{"compound": "cubic Bi1 Rh1 Te1", "space_group": "#198", "method": "r2SCAN+rVV10", "shear modulus of elasticity [GPa]": 61, "Young modulus [GPa]": 155}
{"compound": "monoclinic C2 La1 Li1 O6", "space_group": "#15", "method": "r2SCAN+rVV10", "shear modulus of elasticity [GPa]": 37, "Young modulus [GPa]": 99}
{"compound": "tetragonal Ni1 Pt1 Ta1", "space_group": "#107", "method": "r²SCAN", "shear modulus of elasticity [GPa]": 78.6, "Young modulus [GPa]": 214}
{"compound": "KTi2VO6", "space_group": "Cmcm", "method": "r2SCAN+rVV10", "shear modulus of elasticity [GPa]": 32, "Young modulus [GPa]": 83}
{"compound": "trigonal Cr3 O16 Se9 Si11", "space_group": "#164", "method": "r2SCAN+rVV10", "shear modulus of elasticity [GPa]": 18, "Young modulus [GPa]": 49}
{"compound": "triclinic Au1 F6 Sc1", "space_group": "#2", "method": "r2SCAN+rVV10", "shear modulus of elasticity [GPa]": 14.1, "Young modulus [GPa]": 35.7}
{"compound": "triclinic B2 K1 Na1 S4", "space_group": "#2", "method": "r2SCAN+rVV10", "shear modulus of elasticity [GPa]": 15, "Young modulus [GPa]": 37}
{"compound": "ZrNbP", "space_group": "Pnma", "method": "PBE", "shear modulus of elasticity [GPa]": 100.2, "Young modulus [GPa]": 252}
{"compound": "rhombohedral sodium sulfhydrate", "space_group": "#160", "method": "r²SCAN", "shear modulus of elasticity [GPa]": 10, "Young modulus [GPa]": 26}
{"compound": "cubic Br6 Cs2 Sc1 Tl1", "space_group": "#225", "method": "r2SCAN+rVV10", "shear modulus of elasticity [GPa]": 7, "Young modulus [GPa]": 19}
{"compound": "tetragonal Au7 Li3 Pt2", "space_group": "#123", "method": "r²SCAN", "shear modulus of elasticity [GPa]": 45, "Young modulus [GPa]": 120}
{"compound": "Y2B7C", "space_group": "Pmc21", "method": "r²SCAN", "shear modulus of elasticity [GPa]": 154, "Young modulus [GPa]": 366}